First-principles data

Ni3Mo2O8(TeO3) in C2/m, monoclinic by HSE06, on the structure from r2SCAN+U => electronic dielectric constant 4.36
CsHg2Br5 in P21/m, monoclinic by r²SCAN => electronic dielectric constant 3.91
MgHfN2 in R-3m, rhombohedral by r²SCAN => electronic dielectric constant 7.19, frequency of the softest optical mode at the Brillouin-zone center 157 cm⁻¹, highest Γ-point phonon frequency including LO–TO splitting 676 cm⁻¹, mean polar phonon frequency 219 cm⁻¹
ScCrTeO6 in P321, trigonal by HSE06, on the structure from r2SCAN => electronic dielectric constant 4.12
BaCaZr2O6 in Imm2 by r²SCAN => electronic dielectric constant 4.39, frequency of the softest optical mode at the Brillouin-zone center -69 cm⁻¹, highest Γ-point phonon frequency including LO–TO splitting 787 cm⁻¹
BaY2F8 in C2/m, monoclinic by r2SCAN0 => electronic dielectric constant 2.32, frequency of the softest optical mode at the Brillouin-zone center 77 cm⁻¹, highest Γ-point phonon frequency including LO–TO splitting 516 cm⁻¹
Fe8O9 in P-1, triclinic by PBEsol+U, on the structure from r2SCAN+U => electronic dielectric constant 6.64
ZrSn7O16 in Immm by HSE => electronic dielectric constant 3.94, frequency of the softest optical mode at the Brillouin-zone center 87 cm⁻¹, highest Γ-point phonon frequency including LO–TO splitting 782 cm⁻¹
Bi3In5S12 in P-1, triclinic by HSE => electronic dielectric constant 8.32, frequency of the softest optical mode at the Brillouin-zone center 21 cm⁻¹, highest Γ-point phonon frequency including LO–TO splitting 343 cm⁻¹
Rb6Si10O23 in Amm2, orthorhombic by r2SCANh => electronic dielectric constant 2.33, frequency of the softest optical mode at the Brillouin-zone center 36 cm⁻¹, highest Γ-point phonon frequency including LO–TO splitting 1170 cm⁻¹
BaSbTe3 in P212121, orthorhombic by r²SCAN => electronic dielectric constant 18.23
RbNaO in P4/nmm, tetragonal by r²SCAN => electronic dielectric constant 3.11, frequency of the softest optical mode at the Brillouin-zone center 80 cm⁻¹, highest Γ-point phonon frequency including LO–TO splitting 395 cm⁻¹, ω_min of the polar optical modes 80 cm⁻¹, zero-frequency birefringence 0.428
TiSn2O4 in P42/mbc, tetragonal by GGA-PBEsol => electronic dielectric constant 7.32, frequency of the softest optical mode at the Brillouin-zone center 25 cm⁻¹, highest Γ-point phonon frequency including LO–TO splitting 640 cm⁻¹, mean polar phonon frequency 72 cm⁻¹
Cd2SnGeP4 in I-4, tetragonal by r2SCANh => electronic dielectric constant 9.86, frequency of the softest optical mode at the Brillouin-zone center 64 cm⁻¹, highest Γ-point phonon frequency including LO–TO splitting 387 cm⁻¹
alpha-BiAsO4 by HSE => electronic dielectric constant 4.21, frequency of the softest optical mode at the Brillouin-zone center 50 cm⁻¹, highest Γ-point phonon frequency including LO–TO splitting 926 cm⁻¹
Ag4HgGe2S7 in Cc, monoclinic by r²SCAN => electronic dielectric constant 7.19, frequency of the softest optical mode at the Brillouin-zone center 23 cm⁻¹, highest Γ-point phonon frequency including LO–TO splitting 420 cm⁻¹, maximum eigenvalue of the total (electronic + ionic) static dielectric tensor 14.4
ordered Mg0.6Hg0.4Se in C2, monoclinic by r²SCAN => electronic dielectric constant 5.96, frequency of the softest optical mode at the Brillouin-zone center 30 cm⁻¹, highest Γ-point phonon frequency including LO–TO splitting 315 cm⁻¹
NdCu3Fe4O12 in Im-3, cubic by PBEsol+U, on the structure from r2SCAN+U => electronic dielectric constant 14.76
zinc-blende GaP in F-43m by B3LYP => electronic dielectric constant 9.19, frequency of the softest optical mode at the Brillouin-zone center 348 cm⁻¹, highest Γ-point phonon frequency including LO–TO splitting 389 cm⁻¹ [experiment: electronic permittivity 9.1 (optical dielectric constant)]
Cu2SiSe3 in Cc, monoclinic by r2SCANh => electronic dielectric constant 8.55, frequency of the softest optical mode at the Brillouin-zone center 53 cm⁻¹, highest Γ-point phonon frequency including LO–TO splitting 462 cm⁻¹
ZnInAsTe in R3m, rhombohedral by HSEsol => electronic dielectric constant 9.51, frequency of the softest optical mode at the Brillouin-zone center 44 cm⁻¹, highest Γ-point phonon frequency including LO–TO splitting 247 cm⁻¹
Sr3Sc4O9 in R3 by r2SCANh => electronic dielectric constant 3.82, frequency of the softest optical mode at the Brillouin-zone center 42 cm⁻¹, highest Γ-point phonon frequency including LO–TO splitting 744 cm⁻¹
monoclinic InNbO4 by r2SCANh => electronic dielectric constant 4.58, frequency of the softest optical mode at the Brillouin-zone center 121 cm⁻¹, highest Γ-point phonon frequency including LO–TO splitting 841 cm⁻¹
Cs2Te3 in Cmc21, orthorhombic by HSEsol => electronic dielectric constant 6.57, frequency of the softest optical mode at the Brillouin-zone center 31 cm⁻¹, highest Γ-point phonon frequency including LO–TO splitting 176 cm⁻¹